DFT results

## Pb₂CdS₂Se (Imm2)
DD-r²SCANH+SOC results
computed bandgap energy: 0.88 eV